First-principles data

Al1 W1 (#227) was studied in DFT-PBEsol, where its resistivity at 300 K equals 26.1 μΩ cm.
Mo1 Ta1 Zn4 (#216) (on the lattice of ZrMoZn4) was studied in DFT-PBEsol, where its resistivity at 300 K equals 46.4 μΩ cm.
Within DFT-r2SCAN, Al3 Ni1 Ta2 (#194) is found to have a resistivity at 300 K of 17.7 μΩ cm.
N1 Sc2 Si2 Y2 (#139) was studied in DFT-PBEsol, where its resistivity at 300 K equals 76.9 μΩ cm.